First-principles data

Task: estimate the r2SCAN result for MnCoP2 (P4/mmm) (at 6 GPa).
Answer: V/N 10.3 Å^3/atom

Task: estimate the HSE12s result for Cd3Zn2STe4 (Cm, No. 8).
Answer: computed direct band gap 1.671 eV

Q: What does PBEsol give for cobalt palladium telluride (Co3PdTe8) (C2/m, No. 12) (uniaxial strain ∥ [010]: -0.8%)?
A: The DOS near E_F (about ±0.4 eV) is 0.521 states/eV per atom, the strain energy per atom is 0.212 meV/atom and the uniaxial tensile stress (negative in compression) is -0.538 GPa.

Task: estimate the HSE06 result for Lu4NO3 (Pm-3m, No. 221) (same cell size and shape as Sc4NO3).
Answer: computed band gap 0.00 eV

Task: estimate the PBEsol result for SrCaPb2S4 (Imma).
Answer: computed band gap 2.01 eV

Task: estimate the r2SCAN result for HfW2TaC4 (C2/m) (on the lattice of TiW2TaC4).
Answer: DOS near E_F (about ±0.2 eV) 0.233 states/eV per atom

Task: estimate the PBEsol result for indium aluminum phosphide (In2Al5P7) (R3m, No. 160) (same cell size and shape as Ga2Al5P7).
Answer: hole effective mass (harmonic mean over directions) 0.377 m_e

Task: estimate the PBEsol result for YSb2O4Cl (P4/mmm, No. 123).
Answer: Θ_D (elastic) 377.5 K

Q: What does HSE06+D3 give for SbF3 (P63) (at 4 GPa)?
A: The computed direct band gap is 6.103 eV.

Task: estimate the r2SCAN+D3(BJ) result for magnesium tin oxide (MgSn2O3) (C2/m, No. 12) (-3% (001) biaxial strain).
Answer: m_e* 0.58 m_e

Task: estimate the PBEsol result for Li2MgGeTe4 (I-4, No. 82).
Answer: C13 23.89 GPa, C33 33.72 GPa, C44 12.80 GPa, ν (Hill average) 0.351, v_L (polycrystal) 3.016 km s⁻¹ and polycrystalline transverse sound velocity 1.443 km s⁻¹

Task: estimate the r2SCAN result for Co6BGa2 (P-62m, No. 189).
Answer: DOS near E_F (about ±0.2 eV) 0.886 states/eV per atom, spin polarisation near the Fermi level -75.87 % and largest atomic spin magnetic moment 1.664 μB

Q: What does r2SCAN+rVV10 give for Bi3SbTe6 (R-3m, No. 166) (R-3m site ordering, fraction of unlike pairs = 0%)?
A: The energy relative to the ordered R3m structure is -0.606 meV/atom.

Task: estimate the MACE-MPA-0 (machine-learned potential) result for CdSnAsSb (Cc, No. 9) (uniaxial strain ∥ [001]: +1%).
Answer: strain energy per atom 0.351 meV/atom and uniaxial tensile stress (negative in compression) 0.343 GPa

Q: What does PBEsol give for calcium rhenium oxide (Ca2ReO4) (I4/mmm, No. 139)?
A: The enthalpy of formation is -2.34 eV per atom.

Q: What does PBEsol give for the Ce-Zn-Mg compound CeZnMg (P63/mmc, No. 194)?
A: The net magnetization is 0.30 μB per atom.

Q: What does TM give for ZnTl3AsSe4 (P1) (+1% biaxial strain in the (001) plane, other dimensions held)?
A: The computed band gap is 0.29 eV.

Task: estimate the r2SCAN result for the Ni-Ag compound NiAg6 (I4/mmm, No. 139) (remark: doubtful: the cells may differ in a second way, such as a distortion that only some of them made, so their differences needn't come from the stated change).
Answer: average nearest-neighbour interatomic distance 2.780 angstrom, lattice constant a 2.883 angstrom, lattice constant c 27.35 angstrom and mean Ag-site bond distance (CN = 14) 3.014 angstrom

Task: estimate the r2SCAN+rVV10 result for potassium copper manganese chloride (KCuMnCl6) (P312, No. 149).
Answer: net magnetization 0.56 μB per atom

Task: estimate the r2SCAN result for magnesium zinc mercury sulfide (MgZnHg4S6) (Cm, No. 8).
Answer: m_e* 0.09 m_e

Task: estimate the HSE06 result for cobalt gallium tin germanide (Co3Ga2SnGe) (C2/c, No. 15) (ferromagnetic) (remark: doubtful: it includes the strain energy of another functional's geometry).
Answer: enthalpy of formation -0.03 eV per atom

Task: estimate the PBEsol result for PuAl3 (R-3m) (+1.2% uniaxial strain along [11-20]) (remark: not the ground state).
Answer: computed band gap 0.00 eV

Task: estimate the r2SCAN result for strontium copper oxide (Sr2Cu2O5) (Pbam, No. 55) (uniaxial strain ∥ [100]: +1.2%).
Answer: computed band gap 0.00 eV

Q: What does r2SCAN+D3(BJ) give for CH7Ga3O (P-1) (at 1.5 GPa) (remark: without LO-TO splitting)?
A: The highest Γ-point phonon frequency is 2167 cm⁻¹.